Simulation summary

Formula & Method & Shortest bond from adsorbate Hf to surface N [Å] & Shortest bond from adsorbate Hf to surface Hf [Å] & Shortest bond from adsorbate F to surface Hf [Å] & Shortest bond from adsorbate N to surface Hf [Å] & Hf-F bond length within the adsorbate [Å] & Hf-N bond length within the adsorbate [Å] \\
\hline
Hf(NH$_{2}$)F adsorbate on the Hf/N-terminated HfN(100) facet & rev-vdW-DF2 & 2.05 & 3.10 & 2.26 & 2.35 & 2.06 & 2.16 \\